Q: What does rev-vdW-DF2 give for the band of the scissor of SiH2 bonded to Cl and Si (one mode per cell) at the reacting site after the step SiH2Cl2(g) → SiH2Cl* + Cl* (at two bonded surface atoms (bare Si and bare Si)) on otherwise H-terminated Si(110) (simulation cell of 1.3 nm²) (remark: not checked against measurements; the product may have lower forms)?
A: The I_IR per cell (E ⊥ surface) is 1.5 km/mol.